First-principles data

crystal; symmetry; method; result
monoclinic La4SnAs2Se; #10; r²SCAN+rVV10; elastic stiffness C46 19.0 GPa
tetragonal V7Ge; #139; r2SCAN; "elastic stiffness C11 246 GPa; elastic stiffness C12 124 GPa; elastic stiffness C13 117 GPa; elastic stiffness C33 237 GPa; elastic stiffness C44 63.1 GPa; elastic stiffness C66 72.5 GPa"
orthorhombic Sr3Zn8; #71; r2SCAN; "elastic stiffness C11 61.6 GPa; elastic stiffness C12 24.2 GPa; elastic stiffness C13 36.0 GPa; elastic stiffness C22 78.3 GPa; elastic stiffness C23 42.2 GPa; elastic stiffness C33 70.8 GPa"
monoclinic CuZnAuF6; #15; r2SCAN; elastic stiffness C46 6.5 GPa
monoclinic Y3Ge2Si2; #12; r2SCAN; "elastic stiffness C44 72.4 GPa; elastic stiffness C55 34.7 GPa; elastic stiffness C66 51.8 GPa; elastic stiffness C15 20.3 GPa; elastic stiffness C25 -0.4 GPa; elastic stiffness C35 21.3 GPa"
tetragonal MoPd4; #87; r2SCAN; elastic stiffness C16 -30.8 GPa
monoclinic La8Au2Zn; #12; r2SCAN; "elastic stiffness C44 22.9 GPa; elastic stiffness C55 12.7 GPa; elastic stiffness C66 20.2 GPa; elastic stiffness C15 -1.4 GPa; elastic stiffness C25 -3.2 GPa; elastic stiffness C35 -1.9 GPa"
triclinic SrYMnS4; #2; r2SCAN; "elastic stiffness C44 32.9 GPa; elastic stiffness C55 27.2 GPa; elastic stiffness C66 18.8 GPa; elastic stiffness C14 -5.1 GPa; elastic stiffness C15 4.7 GPa; elastic stiffness C16 -0.6 GPa"
Cs2GaH3P4O14; P21/c; r2SCAN; "elastic stiffness C11 69.6 GPa; elastic stiffness C12 16.2 GPa; elastic stiffness C13 15.2 GPa; elastic stiffness C22 61.6 GPa; elastic stiffness C23 25.3 GPa; elastic stiffness C33 38.3 GPa"
monoclinic CuInTiSe3; #11; r2SCAN; "elastic stiffness C44 24.2 GPa; elastic stiffness C55 20.2 GPa; elastic stiffness C66 26.3 GPa; elastic stiffness C15 -0.5 GPa; elastic stiffness C25 4.0 GPa; elastic stiffness C35 18.3 GPa"
monoclinic Y2Pt6Ga; #12; r2SCAN; elastic stiffness C46 -0.3 GPa
triclinic MgMn4Si8O22; #1; r²SCAN+U; "elastic stiffness C45 8.9 GPa; elastic stiffness C46 0.5 GPa; elastic stiffness C56 -17.4 GPa"
monoclinic BaSbAs2; #12; r²SCAN+rVV10; elastic stiffness C46 2.2 GPa
hexagonal Zr3RhAu2Zn3; #189; r2SCAN; "elastic stiffness C11 234 GPa; elastic stiffness C12 109 GPa; elastic stiffness C13 111 GPa; elastic stiffness C33 156 GPa; elastic stiffness C44 59.3 GPa"
hexagonal Y3Mg3PtAl2; #189; r2SCAN; "elastic stiffness C11 111 GPa; elastic stiffness C12 33.6 GPa; elastic stiffness C13 57.1 GPa; elastic stiffness C33 91.8 GPa; elastic stiffness C44 59.4 GPa"
monoclinic TiNb2Te6; #12; r²SCAN+rVV10; elastic stiffness C46 12.7 GPa